Computed values

compound	symmetry	measured	theory	remark	formation enthalpy [eV atom⁻¹]
shandite Sn₂Rh₃S₂	-	-	PBE	-	-0.50
NbTi₂C₂N	I4mm	-	PET-OMat-S (machine-learned potential)	-	-1.06
AlRu₂Nb	P4/mmm	-	BLYP	doubtful: it includes the strain energy of another functional's geometry	-0.55
ZnCSe3	R-3c	-	PBEsol	-	0.27
GaLiS₂	I4̄2d	-	PBEsol	-	-1.04
AlB₂	P6/mmm	formation enthalpy -16 kcal/mol (298 K)	PW91	-	-0.08
CuW	P4/nmm	-	PBE	-	0.34
CdZnSSe	P3m1	-	PBEsol	-	-0.65
HfTi₂CN₂	I4mm	-	PBE	doubtful: it includes the strain energy of another functional's geometry	-1.48
GaSbBP3	P3m1	-	PBE+D3	-	0.09
Ga₃N₂Sb	I4̄m2	-	PET-OMAD-S (machine-learned potential)	-	-0.15
Ni₂YP₂	I4/mmm	-	PBEsol	-	-1.13
Sn₂CuAg	P3̄m1	-	PBEsol	-	-0.04
Al4SbP3	P-43m	-	PBE	-	-0.46
ZrTi2N3	P-3m1	-	LDA	doubtful: it includes the strain energy of another functional's geometry	-2.16
ZnCd₂SeTe₂	I4̄m2	-	r²SCAN	-	-0.61
AgSbTe₂	R3̄m	AgSbTe2 (Fm-3m): formation enthalpy -44.5 kJ/mol (298 K, EMF)	PBEsol	-	-0.08
W2PtAl5	P4/mmm	-	PBEsol	-	-0.15
CoV₃	Pm3̄n	-	SevenNet-0 (machine-learned potential)	-	-0.19
Mo2CGe	P63/mmc	-	PBEsol	-	-0.17
Ta2RuCu	I4/mmm	-	BLYP	-	-0.10
rock-salt InN	-	InN (P63mc): formation enthalpy -4.2 kcal/mol (298 K)	LDA	-	-0.19
Heusler SnNi₂Li	-	-	LDA	-	-0.32
BaAuAs	P6̄m2	-	PBEsol	-	-0.94